DFT results

According to TASK, a two-dimensional structure of TiS2I2 [C2/m] (3-layer) has an electron affinity of 4.88 eV.
According to N12, the (110) surface of RbAlS2 [Ama2] (10.5 Å thin film) has an electron affinity of 2.37 eV.
At the PBEsol+D3(BJ) level, the (100) surface of Cs2SbOF5 [I4mm] (6.3 Å film) shows an electron affinity of 2.07 eV.
At the DFT-PBEsol level, the (100) surface of MgCd2Hg2S5 [Imm2] (6.2 Å thin film) shows an electron affinity of 4.38 eV.
According to PBEsol+SOC, the (001) surface of FrVTe2 [C2/c] (5.6 Å thin film) has an electron affinity of 3.68 eV.
At the r2SCAN+rVV10 level, a sheet of VSe2 [P-6m2] (4 layers) shows an electron affinity of 5.30 eV.
According to DFT (r2SCAN), the (010) surface of SrBiO2Br [P2_1/m] (4.2 Å thin film) has an electron affinity of 2.73 eV.
According to DFT (LDA), the (010) surface of AlBN2 [Pc] (5.6 Å thin film) has an electron affinity of 2.72 eV.
At the HISS level, the (11-20) surface of lanthanum scandate [P-6m2] (14.8 Å thin film) shows an electron affinity of 3.86 eV.
According to DFT-PBEsol, the (001) surface of CsHg2GaSe4 [I222] (13.7 Å thin film) has an electron affinity of 4.09 eV.
According to DFT-PBEsol, the (11-20) surface of BaTlAs [P3m1] (9.2 Å thin film) has an electron affinity of 2.82 eV.
According to DFT-PBEsol, the (010) surface of Ga2SSeTe [Cm] (9.7 Å film) has an electron affinity of 4.00 eV.
According to hybrid DFT (HSE06), the (100) surface of KNaCdSnS4 [I-4] (17.4 Å thin film) has an electron affinity of 3.76 eV.
At the SCAN+rVV10 level, the (100) surface of LiFeCl4 [I-4] (11.1 Å thin film) shows an electron affinity of 6.42 eV.
At the DFT (LDA) level, the (11-20) surface of CdZn3S4 [R3m] (9.6 Å film) shows an electron affinity of 4.14 eV.
According to LAK, the (10-10) surface of CsMgBr3 [P63/mmc] (19.6 Å film) has an electron affinity of 1.12 eV.